{"formula": "Co2TaTi", "sg": "Pmmm, No. 47", "case": "Pmmm site ordering", "xc": "PBEsol+DMFT", "calculated electronic band gap [eV]": 0.00}
{"formula": "La2LuO6Y", "sg": "P-3m1, No. 164", "xc": "PBEsol", "elastic stiffness constant C33 [GPa]": 150.8, "elastic stiffness constant C44 [GPa]": 29.12, "optical transition energy (median) [eV]": 7.746, "polycrystalline Poisson's ratio ν (Hill average)": 0.369, "longitudinal sound velocity v_l (polycrystalline) [km s⁻¹]": 4.834, "transverse sound velocity v_t of the polycrystalline aggregate [km s⁻¹]": 2.200}
{"formula": "Ge2NiPd", "sg": "P21/m, No. 11", "case": "under uniaxial strain of -3.6% in the [001] direction", "xc": "PBEsol", "density of states N(E) averaged over approximately E_F ± 0.2 eV [states/eV per atom]": 0.302, "uniaxial stress (tension positive) [GPa]": -3.862}
{"formula": "Cu5NiPt4", "sg": "P4/mmm, No. 123", "case": "+2% biaxial strain parallel to (001)", "xc": "r2SCAN", "remark": "doubtful", "density of states N(E) averaged over approximately E_F ± 0.2 eV [states/eV per atom]": 0.856, "spin polarisation near the Fermi level [%]": -25.25, "largest on-site spin moment [Bohr magnetons]": 0.564}
{"formula": "AuCu2Hf2In2Ni", "sg": "P-4m2, No. 115", "xc": "SevenNet-l3i5 (machine-learned potential)", "lowest optical phonon frequency at Γ (imaginary shown as negative) [cm^-1]": 35.61}
{"formula": "Ga4Ir8LiMgZn2", "sg": "I4/mmm, No. 139", "xc": "MACE-MPA-0 (machine-learned potential)", "incompressibility [GPa]": 208}
{"formula": "ordered Al0.5In0.5CrO4", "sg": "P-3m1, No. 164", "xc": "HSE06", "remark": "doubtful: it includes the strain energy of another functional's geometry", "heat of formation [eV/atom]": -1.70}
{"formula": "CuGaMgTe3", "sg": "Cm, No. 8", "xc": "HSE06", "incompressibility [GPa]": 45}